| Crystal | Space group | Theory | Result |
|---|---|---|---|
| AlYB$_2$O$_6$ | C2/c | r²SCAN | modulus of rigidity 143.7 GPa; Young's modulus (Y) 355 GPa |
| Al$_2$NiMg$_2$Y | Cmcm | PBE | enthalpy of formation -0.44 eV per atom |
| NaF2 | P21/m | HSE06 | theoretical bandgap energy 4.07 eV |
| Ir$_2$Ba$_2$Na$_2$O$_9$ | P$\bar{3}$m1 | r²SCAN | total magnetic moment per atom 0.00 Bohr magnetons per atom |